Ca1 Cd4 Te5 [I-4m2, no. 119], temperature: 300 / hybrid DFT (HSE06) / lattice thermal conductivity in its best direction at 300 K by the Boltzmann equation in HSE06 3.19 W/(m K) / mean lattice thermal conductivity with one isotope of each element at 300 K by the Boltzmann equation in HSE06 2.62 W/(m K) / share of the heat-carrying phonons' scattering that is by four-phonon collisions at 300 K by the Boltzmann equation in HSE06 23.2 % / free path beyond which half of the heat is carried at 300 K by the Boltzmann equation in HSE06 41.0 nm / lattice thermal conductivity along a at 300 K by the Boltzmann equation in HSE06 3.19 W/(m K) / lattice thermal conductivity along b at 300 K by the Boltzmann equation in HSE06 3.19 W/(m K)
stannite CuZn2InS4 [I-42m, no. 121] / hybrid DFT (HSE06) / lattice thermal conductivity in its best direction at 300 K by the Boltzmann equation in HSE06 13.64 W/(m K) / rise in the lattice thermal conductivity in HSE06 at 300 K with one isotope of each element 1.2 %